First-principles data

reaction Co(iPr-amd)2* → Co(CH3CH(CH3)NC(CH2)NCH(CH3)CH3)(iPr-amd)* + H* on Si-terminated CoSi2(111) precovered with 6.1 Co per nm², 1.49 nm² cell, iPr-amd: N,N'-diisopropylacetamidinate by RPBE//rev-vdW-DF2 (remark: the program warned about an electronic state; may be bound too weakly, as this method favours another spin; the reactant is unbound in this method, so this means little) -> Ea from the adsorbed reactant 1.12 eV
the reaction Pt(MeCp)(CH2)(CH3)2* → Pt(MeCp)(CH3)2* + CH2* on Si-terminated PtSi(011) (axes b < a < c) by r²SCAN+rVV10//rev-vdW-DF2 (remark: the same calculation in rev-vdW-DF2 missed its lab check) -> Ea from the adsorbed reactant 0.67 eV
loss of the cyclo-CCHCHCHCH ligand from Mo(cyclo-CCHCHCHCH)(CO)₂(NO)* to the Mo(110) surface, leaving Mo(CO)₂(NO)* by rev-vdW-DF2 (remark: this method missed its lab check; a ligand is bound by another atom than usual; an adsorbate's ring lies on the surface, and has nearly left its metal; the barrier may be far too high, as the path may not begin at the reactant's lowest pose) -> Ea from the adsorbed reactant 1.35 eV
the reaction TiBr4* → TiBr3* + Br* on Si-terminated C54-TiSi2(111) precovered with 5.9 I per nm², 1.36 nm² cell by RPBE//rev-vdW-DF2 (remark: the layer has a lower arrangement that the search missed; the layer rearranges into a higher form than its reference, and a lower one may exist; only an estimate, as no saddle converged; the reactant is unbound in this method, so this means little) -> Ea from the adsorbed reactant 0.53 eV